Simulation summary

O-deficient site (V_O) with added Cl close to the a-SiO₂/a-InGaZnO₄ interface (at a depth of 1.6 Å in amorphous SiO₂ from interface 1) was studied in HSE06 hybrid DFT (remark: one site in one model; includes a wider rearrangement of the stack; not checked against measurements), where its E_reaction (passivation, Cl₂ reservoir) at EF = E_midgap of amorphous InGaZnO₄, negative for exothermic equals -0.87 eV and its defect passivation energy using HCl precursor, 1/2 H₂ released, mid-gap Fermi level of amorphous InGaZnO₄ (negative = energy released) equals 0.11 eV.
a Si dangling bond (backed by two Ge and one O) with added Cl near the interface of HfO2/SiO2 on Si0.75Ge0.25(001) strained to Si (0.4 Å into Si₀.₇₅Ge₀.₂₅ from interface 4, bottom Si₀.₇₅Ge₀.₂₅ (001) face / SiO₂) was studied in HSE06 hybrid DFT (remark: one site in one model; the site was built around H, so may be tight; a lower structure may be missing; not checked against measurements), where its reaction energy ΔE of passivation by atom exchange with Cl₂ molecules, for a Fermi level in the middle of the Si₀.₇₅Ge₀.₂₅ band gap (ΔE < 0 if exothermic) equals -3.05 eV and its passivation reaction energy (negative if exothermic) from HCl, releasing 1/2 H2 (Fermi level at mid-gap of Si0.75Ge0.25) equals -2.07 eV.
Within HSE06 hybrid DFT, a Ge dangling bond (backed by two Ge and one O) with added Cl near the interface of HfO2 on Ge(001) (0.3 Å into the Ge from interface 2, the lower (001) face of Ge against HfO2) (remark: one site in one model; the site was built around H, so may be tight; a lower structure may be missing; not checked against measurements) is found to have a passivation energy relative to Cl₂ molecules (negative if exothermic) with the Fermi level at Ge midgap of -0.59 eV and a passivation energy with HCl, releasing 1/2 H₂ (negative if exothermic, Fermi level at Ge midgap) of 0.39 eV.
a Ga dangling bond (backed by three As) with added Cl near the interface of Al2O3 on In0.5Ga0.5As(110) (0.8 Å into In₀.₅Ga₀.₅As from interface 2, bottom In₀.₅Ga₀.₅As (110) face / Al₂O₃) was studied in HISS (remark: one site in one model; the site was built around H, so may be tight; a lower structure may be missing; the passivant also bonds to other atoms; includes a wider rearrangement of the stack; not checked against measurements), where its reaction energy ΔE of passivation by atom exchange with Cl₂ molecules, for a Fermi level in the middle of the In₀.₅Ga₀.₅As band gap (ΔE < 0 if exothermic) equals -2.56 eV and its passivation reaction energy (negative if exothermic) from HCl, releasing 1/2 H2 (Fermi level at mid-gap of In0.5Ga0.5As) equals -1.54 eV.
V_O + Cl near the interface of a-Al₂O₃ on bixbyite In₂O₃(001) (2.4 Å inside the bixbyite In₂O₃ layer, measured from interface 1) was studied in HSE06 hybrid DFT (remark: one site in one model; not checked against measurements), where its reaction energy ΔE for passivation with a reservoir of Cl₂ molecules and the Fermi level in the middle of the bixbyite In₂O₃ band gap (exothermic if ΔE < 0) equals 0.06 eV and its passivation reaction energy (negative if exothermic) from HCl, releasing 1/2 H2 (Fermi level at mid-gap of bixbyite In2O3) equals 1.04 eV.
a regular Si-Si bond with added Cl near the interface of SiO2 on Si(001) (model 2) (1.9 Å into the Si from interface 1) was studied in HSE06 hybrid DFT (remark: one site in one model; the passivant doesn't stay bonded at the defect; not checked against measurements), where its passivation energy relative to Cl₂ molecules (negative if exothermic) with the Fermi level at Si midgap equals -0.20 eV and its passivation energy with HCl, releasing 1/2 H₂ (negative if exothermic, Fermi level at Si midgap) equals 0.78 eV.
Within HISS, a Si dangling bond (backed by two Si and one O) with added Cl near the interface of HfO2 on Si(001) (0.5 Å into the Si from interface 1, the upper (001) face of Si against HfO2) (remark: one site in one model; the site was built around H, so may be tight; a lower structure may be missing; the passivant also bonds to other atoms; not checked against measurements) is found to have a passivation energy relative to Cl₂ molecules (negative if exothermic) with the Fermi level at Si midgap of -2.66 eV and a passivation energy with HCl, releasing 1/2 H₂ (negative if exothermic, Fermi level at Si midgap) of -1.64 eV.
Within HISS, O-deficient site (V_O) with added Cl close to the a-HfO₂/a-In₃GaZn₂O₈ interface (at a depth of 0.1 Å in amorphous HfO₂ from interface 1) (remark: one site in one model; a lower structure may be missing; not checked against measurements) is found to have an E_reaction (passivation, Cl₂ reservoir) at EF = E_midgap of amorphous In₃GaZn₂O₈, negative for exothermic of 0.44 eV and a defect passivation energy using HCl precursor, 1/2 H₂ released, mid-gap Fermi level of amorphous In₃GaZn₂O₈ (negative = energy released) of 1.46 eV.